1. Ca3MgCuSe5 (space group Imm2): HSE06 (remark: doubtful: it includes the strain energy of another functional's geometry) formation energy referenced to the Immm phases of Mg4CuSe5 and Ca4CuSe5 30.29 meV per atom